DFT results

a-Ga2O3, one Kr atom, at one cell's bottleneck, in a ring of 6 Ga and 6 O atoms, centred 1.96 Å from the nearest atom of the undisturbed glass, closest contact Kr to O 2.52 Å
functional: PBE0-D3(BJ) on r²SCAN+rVV10 geometries
remark: not checked against measurements; a learned potential made the glass; bonds of the glass change; the barrier is only a lower bound for its path; a lower path may be missing
ETS − E_gas for permeation (TS: highest point of the easiest path through the glass, gas: free-gas reference state): 4.78 eV
migration barrier from the lowest-energy site to the highest saddle point on the most favorable path through the glass: 3.52 eV

a-SnO2, one N2 molecule, at one cell's bottleneck, in a ring of 5 Sn and 5 O atoms, centred 1.64 Å from the nearest atom of the undisturbed glass, closest contact N to O 2.26 Å
functional: r²SCAN+rVV10
remark: not checked against measurements; a learned potential made the glass; bonds of the glass change; for the intact gas, which may also react with the glass
ETS − E_gas for permeation (TS: highest point of the easiest path through the glass, gas: free-gas reference state): 4.00 eV
migration barrier from the lowest-energy site to the highest saddle point on the most favorable path through the glass: 4.06 eV
zero-point energy correction to the permeation barrier: 0.06 eV

a-As2Se3, one H2 molecule
functional: r²SCAN on r²SCAN+rVV10 geometries
remark: not checked against measurements; a learned potential made the glass; in some cells a lower path may be missing, or the top is approximate, as no saddle converged
median of ETS − E_gas for permeation over 5 cells (TS: highest point of the easiest path through the glass, gas: free-gas reference state): 0.61 eV
migration barrier from the lowest-energy site to the highest saddle point on the most favorable path through the glass, median across 5 simulation cells: 0.58 eV

amorphous TiSi2O6, one N2 molecule, at one cell's bottleneck, in a ring of 3 Ti, 3 Si and 6 O atoms, centred 2.08 Å from the nearest atom of the undisturbed glass, closest contact N to O 2.59 Å
functional: r²SCAN on r²SCAN+rVV10 geometries
remark: not checked against measurements; a learned potential made the glass
ETS − E_gas for permeation (TS: highest point of the easiest path through the glass, gas: free-gas reference state): 1.42 eV
migration barrier from the lowest-energy site to the highest saddle point on the most favorable path through the glass: 1.49 eV

a-Na2Si2O5, one Ar atom, at one cell's bottleneck, in a ring of 3 Na, 3 Si and 6 O atoms, centred 1.04 Å from the nearest atom of the undisturbed glass, closest contact Ar to Na 2.58 Å
functional: r²SCAN on r²SCAN+rVV10 geometries
remark: not checked against measurements; a learned potential made the glass; bonds of the glass change
ETS − E_gas for permeation (TS: highest point of the easiest path through the glass, gas: free-gas reference state): 2.01 eV
migration barrier from the lowest-energy site to the highest saddle point on the most favorable path through the glass: 1.87 eV

a-ZrSiO4, one H2O molecule, at one cell's bottleneck, in a ring of 4 Zr, 3 Si and 7 O atoms, centred 1.6 Å from the nearest atom of the undisturbed glass, closest contact H to O 1.71 Å
functional: r²SCAN on r²SCAN+rVV10 geometries
remark: not checked against measurements; a learned potential made the glass; for the intact gas, which may also react with the glass
ETS − E_gas for permeation (TS: highest point of the easiest path through the glass, gas: free-gas reference state): 0.74 eV
migration barrier from the lowest-energy site to the highest saddle point on the most favorable path through the glass: 1.82 eV

a-LaAlO3, one Ar atom, at one cell's bottleneck, in a ring of 5 Al and 5 O atoms, centred 1.63 Å from the nearest atom of the undisturbed glass, closest contact Ar to O 2.51 Å
functional: r²SCAN on r²SCAN+rVV10 geometries
remark: not checked against measurements; a learned potential made the glass; bonds of the glass change; one of the path's saddles is unconfirmed, so the barrier may be too low
ETS − E_gas for permeation (TS: highest point of the easiest path through the glass, gas: free-gas reference state): 3.61 eV
migration barrier from the lowest-energy site to the highest saddle point on the most favorable path through the glass: 2.80 eV

a-MgAl2O4, one Kr atom, at one cell's bottleneck, in a ring of 4 Al, 1 Mg and 5 O atoms, centred 1.98 Å from the nearest atom of the undisturbed glass, closest contact Kr to O 2.49 Å
functional: PBE0-D3(BJ) on r²SCAN+rVV10 geometries
remark: not checked against measurements; a learned potential made the glass; bonds of the glass change; a lower path may be missing
ETS − E_gas for permeation (TS: highest point of the easiest path through the glass, gas: free-gas reference state): 6.68 eV
migration barrier from the lowest-energy site to the highest saddle point on the most favorable path through the glass: 4.16 eV

a-Hf2Si2O5N2, one H2 molecule
functional: r²SCAN on r²SCAN+rVV10 geometries
remark: not checked against measurements; a learned potential made the glass; in some cells what the saddle joins is unconfirmed, or the barrier is only a lower bound for its path
median of ETS − E_gas for permeation over 5 cells (TS: highest point of the easiest path through the glass, gas: free-gas reference state): 1.12 eV
migration barrier from the lowest-energy site to the highest saddle point on the most favorable path through the glass, median across 5 simulation cells: 1.12 eV

amorphous SiO2 with one OH group per six Si atoms (Si36O75H6 model), one Cl2 molecule, at one cell's bottleneck, in a ring of 10 Si and 10 O atoms, centred 1.65 Å from the nearest atom of the undisturbed glass, closest contact Cl to H 2.58 Å
functional: PBE0-D3(BJ) on r²SCAN+rVV10 geometries
remark: not checked against measurements; the glass is a bond-switching model
ETS − E_gas for permeation (TS: highest point of the easiest path through the glass, gas: free-gas reference state): 1.36 eV
migration barrier from the lowest-energy site to the highest saddle point on the most favorable path through the glass: 1.94 eV

a-La2Si2O7, one Ar atom, at one cell's bottleneck, in a ring of 3 La, 2 Si and 5 O atoms, centred 1.73 Å from the nearest atom of the undisturbed glass, closest contact Ar to La 2.68 Å
functional: PBE0-D3(BJ) on r²SCAN+rVV10 geometries
remark: not checked against measurements; a learned potential made the glass; bonds of the glass change; one of the path's saddles is unconfirmed, so the barrier may be too low
ETS − E_gas for permeation (TS: highest point of the easiest path through the glass, gas: free-gas reference state): 2.56 eV
migration barrier from the lowest-energy site to the highest saddle point on the most favorable path through the glass: 1.91 eV

amorphous MgSiO3, one N2 molecule, at one cell's bottleneck, centred 1.95 Å from the nearest atom of the undisturbed glass, closest contact N to O 2.28 Å
functional: PBE0-D3(BJ) on r²SCAN+rVV10 geometries
remark: not checked against measurements; a learned potential made the glass; bonds of the glass change; a lower path may be missing
ETS − E_gas for permeation (TS: highest point of the easiest path through the glass, gas: free-gas reference state): 2.72 eV
migration barrier from the lowest-energy site to the highest saddle point on the most favorable path through the glass: 2.45 eV

amorphous Si36F8O68 representing fluorosilicate glass (SiOF) with 7 at.% F, one NH3 molecule, at one cell's bottleneck, in a ring of 10 Si and 10 O atoms, centred 2.28 Å from the nearest atom of the undisturbed glass, closest contact H to O 2.07 Å
functional: r²SCAN on r²SCAN+rVV10 geometries
remark: not checked against measurements; the glass is a bond-switching model
ETS − E_gas for permeation (TS: highest point of the easiest path through the glass, gas: free-gas reference state): 0.33 eV
migration barrier from the lowest-energy site to the highest saddle point on the most favorable path through the glass: 0.74 eV

a-GeO2, one NH3 molecule, at one cell's bottleneck, in a ring of 9 Ge and 9 O atoms, centred 2.01 Å from the nearest atom of the undisturbed glass, closest contact H to O 2.07 Å
functional: r²SCAN+rVV10
remark: not checked against measurements; a learned potential made the glass; a lower path may be missing
ETS − E_gas for permeation (TS: highest point of the easiest path through the glass, gas: free-gas reference state): 0.09 eV
migration barrier from the lowest-energy site to the highest saddle point on the most favorable path through the glass: 2.00 eV
zero-point energy correction to the permeation barrier: 0.12 eV

a-Sc2O3, one Kr atom
functional: r²SCAN+rVV10
remark: not checked against measurements; a learned potential made the glass; in some cells a lower path may be missing, or counted from a lower form of the glass, or one of the path's saddles is unconfirmed, so the barrier may be too low
median of ETS − E_gas for permeation over 5 cells (TS: highest point of the easiest path through the glass, gas: free-gas reference state): 5.86 eV
median ZPE-corrected permeation barrier over 5 cells, from the free gas to the highest point of the easiest path through the amorphous network: 5.89 eV
migration barrier from the lowest-energy site to the highest saddle point on the most favorable path through the glass, median across 5 simulation cells: 3.07 eV
ZPE-corrected diffusion barrier (highest point on the lowest-barrier path through the glass, relative to the most stable site, median of 5 cells): 3.07 eV

a-GeSe2, one CH4 molecule
functional: PBE0-D3(BJ) on r²SCAN+rVV10 geometries
remark: not checked against measurements; a learned potential made the glass; in some cells the gas only turns or shifts at the saddle, or the barrier is only a lower bound for its path, or a lower path may be missing
median of ETS − E_gas for permeation over 5 cells (TS: highest point of the easiest path through the glass, gas: free-gas reference state): 0.71 eV

a-WO3, one He atom, at the bottleneck of one simulation cell, centered 3.44 Å from the nearest atom of the unperturbed glass, shortest guest–host contact He···O 3.43 Å
functional: rev-vdW-DF2 on r²SCAN+rVV10 geometries
remark: not checked against measurements; a learned potential made the glass; its cells are open ones, with large voids; the top is approximate, as no saddle converged
ETS − E_gas for permeation (TS: highest point of the easiest path through the glass, gas: free-gas reference state): -0.02 eV
migration barrier from the lowest-energy site to the highest saddle point on the most favorable path through the glass: 0.02 eV

a-CaMgSi2O6, one H2 molecule
functional: r²SCAN+rVV10
remark: not checked against measurements; a learned potential made the glass; in some cells a lower path may be missing, or one of the path's saddles is unconfirmed, so the barrier may be too low
median of ETS − E_gas for permeation over 5 cells (TS: highest point of the easiest path through the glass, gas: free-gas reference state): 0.95 eV
median ZPE-corrected permeation barrier over 5 cells, from the free gas to the highest point of the easiest path through the amorphous network: 1.13 eV
migration barrier from the lowest-energy site to the highest saddle point on the most favorable path through the glass, median across 5 simulation cells: 0.97 eV
ZPE-corrected diffusion barrier (highest point on the lowest-barrier path through the glass, relative to the most stable site, median of 5 cells): 1.06 eV